First-principles data

Task: estimate the scalar-relativistic ωB97M-V result for an isolated neutral Be–La atom pair (lowest-energy state found, classical scattering from the repulsive branch, as a function of c.m. collision energy) (remark: not checked against measurements).
Answer: cross section for momentum transfer at an energy of 100 eV 2.73 Å², cross section for momentum transfer at an energy of 300 eV 1.44 Å², cross section for momentum transfer at an energy of 1000 eV 0.638 Å² and cross section for momentum transfer at an energy of 3000 eV 0.262 Å²

Q: What does scalar-relativistic ωB97M-V give for an isolated neutral In–La atom pair (lowest-energy state found, classical scattering from the repulsive branch, as a function of c.m. collision energy) (remark: not checked against measurements)?
A: The cross section for momentum transfer at an energy of 100 eV is 5.87 Å², the cross section for momentum transfer at an energy of 300 eV is 3.68 Å², the cross section for momentum transfer at an energy of 1000 eV is 2.09 Å² and the cross section for momentum transfer at an energy of 3000 eV is 1.12 Å².